Computed values

Calculations on an O atom (bonded to 2 Ga and 1 Zn; 3.07 Å from the defect) at an O vacancy (charge +2; the missing O was bonded to 2 In and 1 Ga; nearest metals In at 2.1 Å, In at 2.3 Å, Ga at 2.7 Å, Ga at 3.3 Å and Ga at 3.9 Å) in a-InGaZnO4 at a low density of 4.75 g/cm³ with HSE06 on r²SCAN geometries (remark: such values missed their lab check; a learned potential made the glass) yield a ¹⁷O quadrupole coupling constant (C_Q) of 4.66 MHz.
With DFT-r2SCAN, we obtain for an O atom (bonded to 2 In and 1 Zn; 2.85 Å from the defect) at an O vacancy holding two H (charge +2; as one H on metal and a hydroxyl; the missing O was bonded to 2 Ga and 1 Zn; nearest metals Ga at 1.9 Å, Ga at 2.0 Å, Zn at 2.9 Å, Ga at 3.3 Å and Ga at 3.3 Å) in amorphous In-Ga-Zn oxide (In:Ga:Zn = 1:3:2) (remark: such values missed their lab check; a learned potential made the glass) a ¹⁷O quadrupole coupling constant (C_Q) of 6.28 MHz and a η_Q of 0.16.